Q: What does RPBE on r2SCAN geometries give for zirconium on the vanadium site (Zr_V) in hexagonal VN in No. 187 (rich limits from the elemental reference phases or the onset of spontaneous vacancy formation, neglecting secondary compound phases) (remark: not checked against measurements)?
A: The heat of solution of bulk zirconium at the V-rich limit is 1.12 eV and the heat of solution of bulk zirconium at the N-rich limit is -0.83 eV.

Q: What does HSE06 give for molybdenum on the aluminum site (MoAl) in wurtzite AlN (charge -1, spin 2, about C1 symmetry, nucleus: Al with 4 N at 1.86 to 1.91 Å, 3.17 Å from the atom with the most spin) (remark: the isotropic part lacks core polarization)?
A: The isotropic ²⁷Al HFCC is 6.55 MHz and the b(²⁷Al) = (A_∥ − A_iso)/2 is 0.51 MHz.